According to r2SCAN+rVV10, the (110) surface of Ti5Ni3 in P4/mmm (6.3 Å film) has an E_surf of 2.25 J m⁻². According to N12-SX, ordered Sn0.25Si0.25Ge0.5C in I212121 has a calculated energy gap of 2.29 eV. At the r2SCAN level, TiMnSb(001) in Pnma (d_slab = 11.7 Å) (remark: doubtful) shows a magnetic moment per atom of 0.88 μ_B/atom. At the HSE06 level, ordered Ge0.25Si0.75(110) in I-42d (H-terminated 11.6 Å slab) shows an E_vac − E_VBM of 4.92 eV. According to LDA, Ga2V2O7(010) in C2/m (d_slab = 4.3 Å) has a magnetic moment per atom of 0.17 μ_B/atom. According to MS-PBEl, La2Ni3Pd2Au2 in Fmm2 (remark: doubtful: it includes the strain energy of another functional's geometry) has a ΔE_f of -0.52 eV/atom. At the PBEsol level, Pd4Au3In2 in C2/m shows a ΔE_f of -0.37 eV/atom. According to r2SCAN, ScRhPtSn in I-4m2 has a ΔE_f of -0.94 eV/atom. According to PBEsol, neutral Os on the Si site (Os_Si) in YOs2Si2 in I4/mmm (supercell size: 25 atoms, reference: pure elements) has a formation energy of 2.76 eV. At the HSE06 level, Ba2MoO4(001) in I4/mmm (d_slab = 13.5 Å) (remark: doubtful: it includes the strain energy of another functional's geometry) shows an E_surf of 0.44 J m⁻². At the PBEsol level, Sr substituting for Mn in CsMnCl3 in Pm-3m (1 in 8) shows a ΔE_sub of -3.86 eV. At the rMS-RPBEl level, ordered Ga0.4Al0.6As0.2Sb0.8 in Cm (remark: doubtful: it includes the strain energy of another functional's geometry) shows a ΔE_f of -0.20 eV/atom. At the PBEsol level, potassium trichloride(001) in P-1 (d_slab = 7.6 Å) shows an E_vac − E_VBM of 7.13 eV. According to TASK, ordered Na0.5Li2.5TeF in I4/mmm has a conduction-band effective mass of 0.68 m₀. According to PBEsol, Ir3Rh in Pm-3m has an atomic volume of 13.9 Å³ per atom. According to vdW-DF-cx, Ca3Pt4Ga2 in C2/m has a calculated energy gap of 0.00 eV. At the HSE06 level, ordered Mg0.5Cd0.5Se0.5Te0.5(010) in Cc (d_slab = 13.2 Å) shows a CBM depth below vacuum of 3.61 eV. According to r2SCAN, a substitutional Cu impurity at the Mn site (Cu_Mn) (site 1 of 2) in Mn4CoNi15 in P4/mmm (12.5% Cu-doped) has a length of lattice vector a of 3.534 angstrom, a cell length c of 17.66 angstrom, a mean dopant-site bond length (CN = 12) of 2.495 angstrom and a per-atom volume change ΔV/V_0 of -0.374 %. According to HSE06, CuAg3Hg2Si2S8 in P1 has an atomic volume of 21.8 Å³ per atom. At the PBEsol+D3(BJ) level, BaBe2N2 in I4/mcm shows a calculated energy gap of 1.08 eV. At the PBEsol level, Mg3S2Se(100) in Immm (d_slab = 7.4 Å) shows a CBM depth below vacuum of 3.58 eV. According to PBEsol, MnCoPt4Ni8 in P-1 has a density of states within about 0.4 eV of the Fermi energy of 1.376 states/eV per atom, an electron spin polarization in an energy window around E_F of -43.43 %, a max. atomic spin moment m_s of 3.351 μB and a mixing energy relative to CoPt2Ni4 and MnPt2Ni4 in the C2/m structure of -8.011 meV/atom. At the LDA level, half-Heusler TiNiGe in F-43m shows a Voigt–Reuss–Hill shear modulus of 94.06 GPa, an aggregate Young's modulus Y (VRH) of 238.8 GPa, a C11 of 282.0 GPa, a C12 of 117.7 GPa, a C44 of 102.9 GPa and a Poisson's ratio (Hill) of 0.269. At the r2SCAN level, Mn5FeCo4(110) in P4/mmm (d_slab = 4.0 Å) shows an average nearest-neighbor distance ⟨d_NN⟩ of 2.461 angstrom, a slab thickness between the outermost nuclei of 3.597 angstrom and a shortest interatomic distance of 2.325 angstrom.